Calculated properties

AlPN2 [P-4m2] by DFT-HSE06 -> computed bandgap energy 0.00 eV
orthorhombic Cs2PbSb2 [Ibam, orthorhombic] by DSH -> computed bandgap energy 1.19 eV
HfTa2CN2 [I4mm] by r2SCAN+D3(BJ)+SOC -> computed bandgap energy 0.00 eV
rhombohedral In2Al3As2Sb3 [R3m, rhombohedral], biaxial ε_∥ = -3%, (0001) plane by evGW@r2SCAN -> computed bandgap energy 1.31 eV
PdIn [P6/mmm] by PBEsol+DMFT -> computed bandgap energy 0.00 eV; vs experiment: PdIn (B2, Pm-3m): band gap 0 eV (a metal, no gap)
rhombohedral Na2TaBiO6 [R3, rhombohedral], biaxial ε_∥ = +0.8%, (0001) plane by DD-r2SCANH -> computed bandgap energy 3.19 eV
rhombohedral CdAl4As4S [R3m, rhombohedral], biaxial ε_∥ = +0.75%, (0001) plane by mTASK -> computed bandgap energy 2.95 eV
BaAuSn3 [I4mm] by DFT-PBEsol -> computed bandgap energy 0.00 eV
tetragonal BeHgSn2As4 [I-4, tetragonal] by DFT (LDA) -> computed bandgap energy 0.00 eV
monoclinic HfZrS2Se2 [P2/m, monoclinic] by r2SCAN+rVV10 -> computed bandgap energy 0.75 eV
tetragonal MgHgSn2P4 [I-4, tetragonal] by DFT-HSE06 -> computed bandgap energy 1.32 eV
monoclinic MgAg2Al2 [C2/m, monoclinic], P = 4.5 GPa by r2SCAN+rVV10 -> computed bandgap energy 0.00 eV